We ran DD-PBE0 on HSE06 geometries on a bismuth–sulfur defect pair (Bi_Ge–S_Ge) in diamond-cubic germanium (at the measured lattice, charge 0, spin 1/2, about Cs symmetry, nucleus: Ge with 4 Ge at 2.45 Å, 6.22 Å from the atom with the most spin) (remark: this charge is never the stable one; sensitive to the k-mesh; the isotropic part lacks core polarization) and found that its ⁷³Ge isotropic HF parameter a is -9.96 MHz and its anisotropic ⁷³Ge hyperfine coupling constant b (A∥ = a + 2b) is -0.31 MHz.

We ran r2SCAN on HSE06 geometries on substitutional cobalt on the silicon site in zinc-blende SiGe (an ordered alloy, charge 0, spin 1/2, about C3v symmetry, nucleus: Ge with 4 Si at 2.39 to 2.40 Å, 6.05 Å from the atom with the most spin, mean of 3 alike) (remark: may be spin-contaminated; the isotropic part lacks core polarization) and found that its ⁷³Ge isotropic HF parameter a is -6.50 MHz and its anisotropic ⁷³Ge hyperfine coupling constant b (A∥ = a + 2b) is -0.92 MHz.